DFT results

LiHgBiF$_{6}$ in P3 was studied in RPA@r²SCAN (remark: doubtful: it includes the strain energy of another functional's geometry), where its formation enthalpy equals -2.27 eV/atom. KAlS$_{2}$ in I-42d was studied in DFT (r2SCAN), where its formation enthalpy equals -1.50 eV/atom. Within vdW-DF3-opt1, SrTiPt$_{2}$Al in I-4m2 is found to have a formation enthalpy of -0.91 eV/atom. Within DFT-PBEsol, Rb3K3Hg3Te2Se in Imm2 is found to have a formation enthalpy of -0.73 eV/atom. Within DFT-PBEsol, SrSnN$_{2}$ in I-42d is found to have a formation enthalpy of -0.45 eV/atom. Mg$_{2}$ZrO$_{4}$ in C2/m was studied in DFT-PBEsol, where its formation enthalpy equals -2.99 eV/atom. Within DFT (r2SCAN), Ti$_{2}$NiAl$_{3}$ in R-3m is found to have a formation enthalpy of -0.53 eV/atom. SrAu$_{2}$PdGe in Imm2 was studied in rVV10, where its formation enthalpy equals -0.55 eV/atom. AlB2-type scandium diboride in P6/mmm was studied in DFT (LDA), where its formation enthalpy equals -0.92 eV/atom. Experimentally, it has a formation enthalpy of -63.3 kcal/mol (298 K). Mg$_{2}$CdPd$_{3}$Zn$_{2}$ in Immm was studied in DFT (r2SCAN), where its formation enthalpy equals -0.52 eV/atom. Within DFT-PBEsol, Rh$_{2}$SnPb$_{3}$ in Pn-3m is found to have a formation enthalpy of -0.11 eV/atom. Within DFT (r2SCAN), KLi$_{2}$PO$_{3}$S in Cm is found to have a formation enthalpy of -2.15 eV/atom. Mg3ZnO in Pm-3m was studied in r²SCAN-L, where its formation enthalpy equals -0.97 eV/atom. ZrTaW$_{8}$ in P-1 was studied in DFT-PBEsol, where its formation enthalpy equals 0.00 eV/atom. Ge$_{7}$S$_{2}$Se$_{2}$Te$_{3}$ in C2/m was studied in optB88-vdW, where its formation enthalpy equals -0.24 eV/atom. Within DFT-PBEsol, ordered Ga$_{0.8}$In$_{0.2}$Sb in Imm2 is found to have a formation enthalpy of -0.10 eV/atom. HfSn$_{3}$Zr$_{4}$O$_{2}$ in Fmmm was studied in mBEEF, where its formation enthalpy equals -1.01 eV/atom. Within MS-B86bl, ordered AlP$_{0.5}$As$_{0.5}$ in Pmn2$_{1}$ is found to have a formation enthalpy of -0.61 eV/atom. Ba$_{2}$VO$_{4}$ in I4/mmm was studied in hybrid DFT (HSE06), where its formation enthalpy equals -2.82 eV/atom. Within DFT (LDA), MgCdHgCuO$_{4}$ in Cm (remark: doubtful: it includes the strain energy of another functional's geometry) is found to have a formation enthalpy of -1.14 eV/atom. TiZnIn$_{2}$ in P4/mmm was studied in RPA@r²SCAN, where its formation enthalpy equals -0.15 eV/atom. Within PET-OMat-S (machine-learned potential), LaCd$_{2}$ in Fd-3m is found to have a formation enthalpy of -0.34 eV/atom. CaCo3B2 in P6/mmm was studied in DFT-PBEsol, where its formation enthalpy equals -0.36 eV/atom. Within DFT (LDA), WCu$_{5}$ in R32 (remark: doubtful: it includes the strain energy of another functional's geometry) is found to have a formation enthalpy of 0.36 eV/atom. Within GAM, HfZr5Al3N3 in Cm is found to have a formation enthalpy of -0.70 eV/atom. Within r²SCAN+SOC, TiWC in I4$_{1}$md is found to have a formation enthalpy of -0.47 eV/atom. Within RPA@r²SCAN, ScAuO2 in P63/mmc is found to have a formation enthalpy of -2.41 eV/atom. Hg2Ge2P3As in C2, No. 5 was studied in hybrid DFT (HSE06), where its formation enthalpy equals -0.03 eV/atom. SrCaMgSe$_{3}$ in C2/c was studied in r²SCAN+D3(BJ)-ATM, where its formation enthalpy equals -2.02 eV/atom. Within SCAN+rVV10, ordered Sb$_{2}$Se$_{2}$Te$_{0.5}$S$_{0.5}$ in P2/m is found to have a formation enthalpy of -0.20 eV/atom. Within r²SCAN+rVV10, Sn2PbSiO8 in Cmmm is found to have a formation enthalpy of -1.89 eV/atom. RbTlS in P3m1 was studied in SCAN+rVV10, where its formation enthalpy equals -0.85 eV/atom.